DFT results

a-Ge₁₀Si₁₈Sb₁₇Se₃₉S₁₅.₉ (at.%); a learned potential; mass per unit volume: 3.754 g/cm3; number density: 32.776 atoms/nm³; mean coordination number: 2.767
a-(ZnO)₀.₈₁₃(Al₂O₃)₀.₀₉₉(SnO₂)₀.₀₈₈; r2SCAN+rVV10 (remark: a learned potential made the glass); mass per unit volume: 5.07 g/cm3